First-principles data

r2SCAN run on Zn2Ge2P3Bi (C2, #5) finished: mean electron effective mass = 0.08 electron masses